First-principles data

Within mBEEF, tetragonal ordered MgS$_{0.5}$Se$_{0.5}$ [P$\bar{4}$m2, tetragonal] is found to have a volume per atom of 24.3 Å^3/atom.
HgSc₄As₄Se [R3m, no. 160] (+3% [112̄0] uniaxial strain) was studied in HSE06, where its lattice parameter c equals 52.06 angstrom, its mass density equals 4.400 g/cc, its mean distance to the closest neighbouring atom equals 2.613 angstrom, its d$_{min}$(Se–first shell) equals 2.571 angstrom, its longest Se–neighbour distance in the first coordination sphere equals 2.766 angstrom and its average strain perpendicular to the loading direction equals -1.345 %.